Ti2SnS3Se3 (P3m1), uniaxial ε_[1-100] = -1.5%, ε⊥ = 0; BEEF-vdW; calculated band gap: 0.00 eV
Mn2Pd4InSb (R-3m); PBEsol+DMFT; calculated band gap: 0.00 eV
VRh8 (I4/mmm), at 9 GPa; HISS; calculated band gap: 0.00 eV
TaCo4Cu (F-43m), (001) plane strained biaxially by +4.5%; GGA-PBEsol; calculated band gap: 0.00 eV
ordered Cd0.5Hg0.5S (R3m), (10-10) plane strained biaxially by +0.75%; HSE; calculated band gap: 1.04 eV
Sn7STe6 (C2/m); N12-SX; calculated band gap: 0.21 eV
Ag2ZnSnS4 (I-42m), at 6 GPa; r2SCAN0; calculated band gap: 2.45 eV
ordered HgSe0.8Te0.2 (P3m1), -1.5% uniaxial strain parallel to [0001]; HSE03; calculated band gap: 0.00 eV